Simulation summary

Crystal	Space group	System	Functional	Calculated bandgap energy [eV]	measured
monoclinic MoW3Te3Se5	Pm	-	HSEsol	0.00	-
MnSi2	I4/mcm	-	DFT (r2SCAN)	0.00	-
hexagonal NbSe2	P63/mmc	atomically thin sheet, number of layers: 3	DFT-PBEsol	0.00	bulk NbSe2 (2H, P63/mmc): band gap = 0 eV (a metal, no gap)
trigonal CuSb2GaSe5	P3m1	atomically thin sheet, layer count 1	DFT (LDA)	0.00	-